DFT results

Compound	Space group	Theory	Formation energy [eV per atom]
C-type indium metaphosphate	-	r2SCAN	-2.27
Ga₅PtY₃	P6̄2m, hexagonal	r2SCAN	-0.90